## Fe$_2$HgO$_4$ (#227), temperature: 300, grain: 50, mass of: Hg, mass: 112.4
Boltzmann equation in r2SCAN+U, with Hg's mass set to 112.4 results
mean phonon Γ/ω at 300 K (r2SCAN+U BTE, atomic mass of one species altered): 3.41 %
interband tunnelling share of the lattice thermal conductivity at 300 K (Boltzmann equation, r²SCAN+U, modified mass for one element): 13.05 %
four-phonon scattering fraction for heat-carrying phonons at 300 K (BTE, r2SCAN+U, one element's mass changed): 12.6 %
κ-weighted median phonon MFP at 300 K with mass substitution on one element (Boltzmann transport, r2SCAN with Hubbard U): 12.9 nm

## Ca2AgN (P21/m)
r2SCAN results
heat of formation: -0.71 eV atom⁻¹